the reaction MoO(EtCp)* → MoO* + (EtCp)* on Mo(110) was studied in rev-vdW-DF2 (remark: this method puts whole depositions too far uphill), where its energy of reaction with all species adsorbed separately equals 0.44 eV. Within r2SCAN meta-GGA, an O atom (bonded to 1 In and 2 Ga; 3.53 Å from the defect) at interstitial H (charge +1; as a hydroxyl; nearest metals Ga at 2.3 Å, In at 2.5 Å, Ga at 2.5 Å, Zn at 2.6 Å and Ga at 2.7 Å) in amorphous InGaZnO4 (cooled at 270 K/ps) (remark: not checked against measurements; a learned potential made the glass; without the cell's charged background, about 0.2 eV higher per unit of positive charge; with the core hole its sign may differ) is found to have an O 1s binding energy shift without final-state effects, relative to the O average in the defect-free film of 0.08 eV and an O 1s binding energy shift in the initial-state approximation, relative to the same atom without the defect of 0.16 eV. Within HSE06+rVV10 on r²SCAN+rVV10 geometries, lone gold atom on a free-standing one-layer 1T-ZrS2 membrane with two S vacancies, one in each face and as near each other as possible (adsorption configuration, supercell of 46 atoms excluding the adatom) is found to have a highest occupied molecular orbital (HOMO) energy with respect to the vacuum on the atom's side of the sheet of -5.19 eV and a lowest unoccupied eigenvalue aligned to the electrostatic vacuum potential on the atom's side of -4.89 eV. Within r²SCAN-D4//ωB97X-D3(BJ), the gas-phase dissociation BMe → B + CH3 (remark: not checked against measurements) is found to have a bond dissociation energy D_0 of 3.73 eV. Within optB88-vdW//r²SCAN+rVV10, bis(tert-butylimido)bis(dimethylamido)molybdenum adsorbed on m-ZrO2(-111) hydroxylated with 4.5 bridging OH nm⁻² (1.33 nm² of surface per supercell) (remark: not checked against measurements; includes a rearrangement of the surface) is found to have a ΔE_ads for the molecularly adsorbed state (negative = stable) of -2.10 eV. one F atom replacing one O atom in amorphous In-Zn oxide (In:Zn atomic ratio 5:1) (site average, EF at the conduction-band edge, referenced to ½F2 and ½O2) was studied in HSE06 (relaxed in HSE06) (remark: a learned potential made the glass; not checked against measurements; some sites trap no further electrons), where its E_f (q = +1) equals -1.63 eV. A vacancy on the silicon sublattice adjacent to a hydrogen interstitial defect in alpha-quartz SiO2 in P3221, #154 (charge -1, atom: O with 1 H at 1.07 Å and 1 Si at 1.58 Å, 1.1 Å from the defect) was studied in PBEsol ΔSCF on r²SCAN geometries (remark: such values missed their lab check), where its O 1s core-level binding energy shift from the defect-free crystal equals -2.40 eV. An oxygen divacancy in monoclinic HfO2 (charge +1, spin 1/2, on the O site with 4 Hf at a mean 2.20 Å and the O site with 3 Hf at a mean 2.08 Å, about C1 symmetry, nucleus: Hf with 6 O at 2.03 to 2.23 Å, 5.19 Å from the atom with the most spin) was studied in r²SCAN on HSE06 geometries (remark: hardly checked against measurements for such a metal; the orbital term is left out, and may be large; the isotropic part lacks core polarization), where its ¹⁷⁷Hf Fermi contact hyperfine interaction equals 13.8 MHz and its ¹⁷⁷Hf dipolar HFC A_dip (A∥ = A_iso + 2A_dip) equals 1.86 MHz. Within rev-vdW-DF2, Co/Si-terminated CoSi(100) with one Co atom 0.9 Å below the surface replaced by O (O displaced from the lattice site after relaxation) is found to have a z(O) − z(top atoms of clean surface) of 0.50 Å, an off-centre displacement of the oxygen atom of 2.31 Å, a d_min(O–Si) of 1.71 Å, a d_min(O–Co) of 2.09 Å, a Bader charge of the oxygen atom of -1.53 e and a greatest distance moved by a host atom of 0.25 Å. Within DFT (PBEsol), polar orthorhombic (Pca21) ZrO2 with Si on 12.5% of the cation sites, with the dopants filling adjacent cation planes in turn, normal to the polar phase's a axis (stress-free, Zr28Si4O64 cell, single domain, axis 1 the long one and 3 along the polarization as counted from fluorite) (remark: not checked against measurements) is found to have a piezoelectric charge coefficient (d31) of 1.6 pm/V, a piezoelectric charge coefficient (d32) of -3.8 pm/V, a piezoelectric charge coefficient (d15) of 0.0 pm/V and a piezoelectric charge coefficient (d24) of 14.2 pm/V. the gas-phase reaction Zr(OMe)4(py) → Zr(OMe)4 + pyridine (py: pyridine) was studied in a collision-limit estimate on ωB97M(2)//PBE0-D3(BJ) (remark: not checked against measurements), where its log10 k∞ (s⁻¹), upper bound, 200 °C equals 11.4 and its log10 k∞ (s⁻¹), upper bound, 300 °C equals 12.5. Within r²SCAN+rVV10//rev-vdW-DF2, the reaction Rh(hfac)(CO)2(g) + 7/2 N2O(g) → Rh(s) + 5/2 CF2O(g) + 1/2 CO2(g) + 4 CO(g) + 7/2 N2(g) + HF(g) (hfac: hexafluoroacetylacetonate) (remark: this method missed its lab check, putting depositions too far uphill) is found to have a reaction energy without zero-point or thermal corrections of -4.61 eV, a reaction Gibbs energy at 200 °C with all gaseous species at partial pressures of 1 bar of -10.41 eV, a reaction Gibbs energy at 300 °C with all gaseous species at partial pressures of 1 bar of -11.50 eV and a reaction Gibbs energy at 400 °C with all gaseous species at partial pressures of 1 bar of -12.60 eV.